Simulation summary

| Compound | Space group | System | Method | Remark | Surface energy σ [J m-2] |
|---|---|---|---|---|---|
| InTa4(100) surface | C2/m, monoclinic | film thickness 6.8 Å | r2SCAN+SOC | doubtful: it includes the strain energy of another functional's geometry | 3.62 |